Computed values

Q: What does GGA-PBEsol give for CdNi4Yb (#216) (-3% (111) biaxial strain)?
A: The strain energy Es is 23.40 meV/atom and the mean in-plane normal stress in the tension-positive convention is -9.689 GPa.

Task: estimate the GGA-PBEsol result for ilmenite-type zinc metagermanate (#148) (-2.4% (0001) biaxial strain).
Answer: strain energy Es 16.30 meV/atom and mean in-plane normal stress in the tension-positive convention -11.22 GPa

Q: What does rSCAN give for AlSc2YN4 (#65) (+3.6% biaxial (010) strain at constant perpendicular cell length)?
A: The strain energy Es is 39.20 meV/atom and the mean in-plane normal stress in the tension-positive convention is 13.90 GPa.

Q: What does PBEsol+D3(BJ) give for Al2GaBN4 (#121) (-3% (001) biaxial strain)?
A: The strain energy Es is 20.88 meV/atom and the mean in-plane normal stress in the tension-positive convention is -12.07 GPa.